Formula; Symmetry; System; Method; Remark; Result
protolytic elimination of HCl from BHCl2 + H2 to form BH2Cl in the gas phase; -; -; transition-state theory with Eckart tunneling on PW6B95-D3(BJ)//ωB97X-D3(BJ); the same calculation in ωB97M-V missed its lab check on rates; "log10 of the rate constant in cm³ molecule⁻¹ s⁻¹ (100 °C, high-pressure limit) -31.2; log10 of the rate constant in cm³ molecule⁻¹ s⁻¹ (200 °C, high-pressure limit) -27.1; log10 of the rate constant in cm³ molecule⁻¹ s⁻¹ (300 °C, high-pressure limit) -24.4; log10 of the rate constant in cm³ molecule⁻¹ s⁻¹ (400 °C, high-pressure limit) -22.5"
MgO; Fm-3m; Au on Mg's site, charge -1; PBEsol (partly with r2SCAN force constants) + T-matrix; "not checked against measurements; the defect's scattering is probably a little low; a charged defect's resonance can depend on the cell's size"; lowest resonant phonon-scattering frequency (sharp or broad, from the scattering phase shifts) 1.7 THz
SiO2(101) (α-cristobalite, 4.9 single silanols/nm²); -; "reaction O-WF3(OH)2* + H2O → O-WF2(OH)3* + HF (co-reactant's ligand exchange; following O-H* + WF6 → O-WF5* + HF and then O-WF5* + H2O → O-WF4(OH)* + HF and then O-WF4(OH)* + H2O → O-WF3(OH)2* + HF; the grafted W is bonded to one O of the surface), periodic cell with a 1.63 nm² cross section"; RPBE//r2SCAN+rVV10; "r2SCAN+rVV10 missed its lab check on barriers; a higher saddle may lie on the way"; "activation barrier (from the adsorbed state) 1.14 eV; transition-state energy (relative to the separated reactants) 0.66 eV; reverse barrier (from the adsorbed products) 0.55 eV; overall barrier (largest rise from any state to a later one, desorption included) 1.14 eV"
amorphous Hf2Si2O5N2 network; -; reaction Hf-N + H2 → Hf-H + H-N of one molecule with one Hf-N bond, at one Hf–N bond (2.05 Å) chosen for its low-lying transition state, where the attacked Hf has 4 O and 1 N neighbors and the leaving N has 1 Si and 2 Hf, at 99° and 122° to the bond; PBE0-D3(BJ) on r2SCAN+rVV10 geometries; "a learned potential made the glass; the attacked bond doesn't fully break"; "calculated gap of the cell at Γ (at the transition state) 5.25 eV; calculated gap of the cell at Γ (in the product) 5.28 eV"